Calculated properties

According to DFT-r2SCAN, monoclinic Pd₂CoGe₄ (C2/m) has an average of the 9 shortest interatomic distances from the Pd site of 2.686 Å.